DFT results

Task: estimate the r²SCAN on r²SCAN+rVV10 geometries result for the reaction Si-N + HCl → Si-Cl + H-N of one molecule with one Si-N bond in amorphous Si<sub>36</sub>N<sub>22</sub>C<sub>28</sub>H<sub>54</sub> (SiCN:H, [H] = 39 at.%) (one representative scissile bond of 1.77 Å making angles of 113° and 119° at N, first shells: 1 N and 3 C around the attacked Si, 3 Si around the leaving N) (remark: not checked against measurements; the glass is a bond-switching model).
Answer: relative energy ΔE of the reactant complex (free gas + empty glass = 0) -0.19 eV

Task: estimate the rev-vdW-DF2 on r²SCAN+rVV10 geometries result for the reaction Si-O + NH3 → Si-NH2 + H-O of one molecule with one Si-O bond in porous organosilicate glass (SiCOH) with two methyl groups to three Si (modelled as Si27C18O45H54) (at one 1.64 Å bond picked for a low transition state, with the attacked Si bonded to 3 O and 1 C, and the leaving O to 2 Si at an angle of 131° to the bond) (remark: not checked against measurements; the glass is a bond-switching model).
Answer: relative energy ΔE of the reactant complex (free gas + empty glass = 0) -0.27 eV